Computed values

GGA-PBE gives rock salt MgO (at 1.5 GPa) an average electron effective mass of 0.34 m_0.
vdW-DF predicts that Ag2VNbO6 in Fm-3m has an average electron effective mass of 0.30 m_0.
GGA-PBEsol gives yavapaiite-type BaGeP2O8 in C2/m (-3% uniaxial strain along [100]) an average electron effective mass of 0.62 m_0.
GGA-PBE gives rutile MgF2 in P42/mnm an average electron effective mass of 0.53 m_0.
r²SCAN predicts that beta-Sn3N4 in P63/m has an average electron effective mass of 0.11 m_0.
DFT-LDA predicts that Ge1 Hf3 O8 in Amm2 has an average electron effective mass of 0.61 m_0.
r²SCAN predicts that Ge1 Mg2 O6 Si1 in Cm has an average electron effective mass of 0.43 m_0.
GGA-PBE predicts that Hf1 O3 Te1 Zr1 in Pmm2 (remark: doubtful: it relaxed to a cell whose proportions differ from the given one's by over 8%) has an average electron effective mass of 0.70 m_0.
GGA-PBEsol gives Ag1 Al1 Cl6 K2 in Fm-3m (+1.6% biaxial strain in the (001) plane, other dimensions held) an average electron effective mass of 0.31 m_0.
GGA-PBEsol gives Ba1 Mo1 S4 in I41/a (-3% uniaxial strain along [001]) (remark: doubtful: the result may have an error that comes from the set-up or the analysis) an average electron effective mass of 1.15 m_0.
DFT-LDA gives Bi1 O6 Sn2 Ta1 in Fm-3m an average electron effective mass of 0.30 m_0.
GGA-PBE gives perovskite MgGeO3 (+3% uniaxial strain along [001]) an average electron effective mass of 0.37 m_0.
PW91 predicts that Ag1 Cl2 K1 in P-3m1 has an average electron effective mass of 0.39 m_0.
PBE+D3 predicts that Mg1 O2 Zn1 in P3m1 has an average electron effective mass of 0.26 m_0.
GGA-PBEsol gives vacancy-ordered double perovskite K2TiCl6 (+0.8% uniaxial strain along [110]) (remark: doubtful) an average electron effective mass of 2.09 m_0.
mBJ predicts that CsH2SbO4 in P21 (-2.25% biaxial strain in the (001) plane, other dimensions held) has an average electron effective mass of 0.98 m_0.
r²SCAN predicts that Al1 Br1 P1 Rb1 in Cc (+1.5% biaxial strain in the (100) plane, other dimensions held) has an average electron effective mass of 0.31 m_0.
r²SCAN gives Cd2HgF6 in P-3m1 (-1.5% biaxial strain in the (0001) plane) an average electron effective mass of 0.43 m_0.
GGA-PBE predicts that Hf3 N8 Si3 in P-6 has an average electron effective mass of 0.42 m_0.
As measured, SiO2 (amorphous) has an electron mass of 0.5 m_e (film, tunnelling effective mass, thermally grown thin oxide, Fowler-Nordheim tunnelling). r2SCAN+rVV10 gives alpha-cristobalite SiO2 in P41212 (at 3 GPa) an average electron effective mass of 0.48 m_0.
r²SCAN gives Ge5 N8 Si1 in I-4 (+1% biaxial strain in the (001) plane) an average electron effective mass of 0.26 m_0.
GGA-PBE predicts that Mg1 O5 Sn2 in Cmcm has an average electron effective mass of 0.27 m_0.
GGA-PBE predicts that Al1 Ga1 P2 in R3m (+2% biaxial strain in the (11-20) plane) (remark: doubtful) has an average electron effective mass of 0.40 m_0.
r²SCAN predicts that Nb1 O4 Y1 in P21/c (remark: doubtful) has an average electron effective mass of 0.70 m_0.
GGA-PBE predicts that O3 Si1 Zn1 in R32 has an average electron effective mass of 0.31 m_0.
GGA-PBE gives Hf1 O8 Si3 in P2/m an average electron effective mass of 0.78 m_0.
GGA-PBE gives Al1 Ga1 O4 Zn1 in R3m (+1.5% uniaxial strain along [11-20]) an average electron effective mass of 0.25 m_0.
GGA-PBEsol predicts that beta-Zr2N2S (+1.5% shear strain between [1-100] and [11-20]) has an average electron effective mass of 0.42 m_0.
AM05 predicts that β-BiAsO4 (+1% biaxial strain in the (001) plane) has an average electron effective mass of 0.55 m_0.
GGA-PBEsol gives Cd1 Te2 Zn1 in P-4m2 an average electron effective mass of 0.07 m_0.
r²SCAN predicts that Ba2 O6 Sn1 Ti1 in P4/mmm (-2.4% biaxial strain in the (100) plane, other dimensions held) (remark: doubtful) has an average electron effective mass of 0.70 m_0.
GGA-PBE gives Ba2 O6 Ti1 Zr1 in P4mm (+1% biaxial strain in the (001) plane) an average electron effective mass of 0.67 m_0.